Computed values

When randomly located aluminum vacancy defects (V_Al) in Cu$_2$Al$_3$ (space group P$\bar{3}$m1, No. 164) (concentration 10% on the aluminum sublattice, 6.0 per 100 sites overall) is calculated with LDA on PBEsol geometries, the Fermi-level DOS per atom is 0.23 states/(eV atom).
When a free-standing 0.85 nm thick (100) film of Mo2N (space group I41/amd) (4 atomic layers) is calculated with PBEsol + non-self-consistent spin-orbit coupling on rescaled r2SCAN geometries, the Fermi-level DOS per atom is 0.550 states/(eV atom).
We ran RPBE on rescaled r2SCAN geometries on an isolated [110] wire in vacuum, 0.6 nm in diameter, of TaC (space group Fm$\bar{3}$m, No. 225) (wire stoichiometry Ta$_4$C$_4$, 8 atoms in the 1D unit cell) and found that its N(E$_F$) (with broadening, E$_F$ within the gap) is 0.0835 states/(eV atom).
When randomly distributed substitutional Ru on Cu sites in CuAl$_2$ (space group I4/mcm, No. 140) (concentration 36% on the copper sublattice, 11.9 per 100 sites overall) is calculated with r2SCAN on PBEsol geometries, the Fermi-level DOS per atom is 0.39 states/(eV atom).
We ran DFT (r2SCAN) on a free-standing (110) slab, 1.12 nm thick, of W (space group Im$\bar{3}$m, No. 229) (thickness: 5 atomic layers, adsorbate: F (ordered, top side only), coverage: 7 atoms/nm²) and found that its DOS(E$_F$) normalised by the number of atoms in the conductor is 0.572 states/(eV atom).
When randomly placed Ru atoms on Cu sites in Cu (space group Fm-3m) (5.8 per 100 lattice sites) is calculated with LDA on PBEsol geometries, the Fermi-level DOS per atom is 0.38 states/(eV atom).
When randomly distributed substitutional Sb on Rh sites in Rh (space group Fm$\bar{3}$m, No. 225) (concentration of 12.0 per 100 host sites) is calculated with DFT-PBEsol, the Fermi-level DOS per atom is 1.2 states/(eV atom).
We ran DFT (r2SCAN) on an isolated [100] wire in vacuum, 0.43 nm in diameter, of TaN (space group Fm$\bar{3}$m, No. 225) (wire stoichiometry Ta$_3$N$_3$, 6 atoms in the 1D unit cell) and found that its Fermi-level DOS per atom is 0.578 states/(eV atom).
We ran DFT-PBEsol on chemical (antisite) disorder in CoSi (space group P2$_1$3, No. 198) (long-range order parameter S = 0.90 (S = 1 fully ordered, S = 0 fully random), ferromagnetic starting moments) and found that its Fermi-level DOS per atom is 0.37 states/(eV atom) and its ΔE per atom with respect to the ideal crystal is 0.122 eV atom⁻¹.
We ran PBEsol + non-self-consistent spin-orbit coupling on rescaled r2SCAN geometries on a free-standing (100) slab, 0.73 nm thick, of PtAl (space group P2$_1$3, No. 198) (6 atomic layers, both surfaces ending in Al/Pt, truncated 0.92 Å above the next Al/Pt layer, ordered top-side H adsorbate layer, 4.2 × 10¹⁴ atoms/cm²) and found that its DOS(E$_F$) normalised by the number of atoms in the conductor is 0.285 states/(eV atom).
We ran RPBE on rescaled r2SCAN geometries on an isolated [10$\bar{1}$0] wire in vacuum, 0.56 nm in diameter, of Re (space group P6$_3$/mmc, No. 194) (8 atoms per unit cell) and found that its Fermi-level DOS per atom is 1.16 states/(eV atom).
We ran PBEsol + non-self-consistent spin-orbit coupling on rescaled r2SCAN geometries on a free-standing 0.83 nm thick (110) film of PtAl2 (space group Fm-3m) (4 atomic layers) and found that its Fermi-level DOS per atom is 0.468 states/(eV atom).